Formula	Symmetry	Case	Method	Result
GaCsTe2	Ama2, No. 40	shear strain of +0.75% between the [100] and [001] directions	r2SCAN meta-GGA	conduction-band effective mass 0.76 m0
Al3Fe2RhZr3	P-62m, No. 189	-	HSE06 hybrid DFT	formation enthalpy -0.3 eV per atom
Mn2Co2Al7	C2/m	-2% biaxial strain in the (001) plane	MACE-MPA-0 (machine-learned potential)	energy relative to the unstrained structure 7.612 meV/atom; direction-averaged in-plane stress σip (positive for tension) -4.749 GPa
In3Ni2	P-3m1, No. 164	-	LDA (VWN)	computed band gap 0.0 eV
MgAuY2	Fm-3m, No. 225	-	DFT (PBEsol)	density 6.949 g cm⁻³; avg. NN distance rNN 3.140 Å; lattice parameter along the a axis 7.253 Å; mean distance between the magnesium site and the 8 closest atoms 3.140 Å
Cu6Pd2AuPt3	I4mm, No. 107	-1.5% (100) biaxial strain	r2SCAN meta-GGA	average volume per atom 13 Å³/atom
ZrS	P4/nmm	+1.5% biaxial strain in the (110) plane	PET-MAD-S 1.6 (machine-learned potential)	energy relative to the unstrained structure 4.902 meV/atom; direction-averaged in-plane stress σip (positive for tension) 2.656 GPa
CaAl2S4	I422	-0.8% uniaxial strain along [100]	HSE06 hybrid DFT	conduction-band effective mass 0.45 m0